Computed values

trigonal HfPtSe2Te2 in #164, neutral hafnium vacancy (V_Hf), 24 atoms/cell by r2SCAN+rVV10 → average outward breathing displacement of the defect's nearest neighbours -0.051 Å, maximum host-atom displacement Δr_max 0.054 Å
trigonal TiSnS3Se in #156, neutral titanium vacancy (V_Ti) (next to 3 S and 3 Se), 36 atoms/cell by r2SCAN+D3(BJ) → average outward breathing displacement of the defect's nearest neighbours -0.173 Å, maximum host-atom displacement Δr_max 0.987 Å
orthorhombic Ir6CoGa5 in #71, neutral iridium vacancy (V_Ir) (8-fold site), 24 atoms/cell by PBEsol → average outward breathing displacement of the defect's nearest neighbours -0.171 Å, maximum host-atom displacement Δr_max 0.281 Å
La2TiIr4Ge3 in P-4m2, neutral Ge vacancy (4-fold site), 30-atom cell by r2SCAN → average outward breathing displacement of the defect's nearest neighbours -0.053 Å, maximum host-atom displacement Δr_max 0.056 Å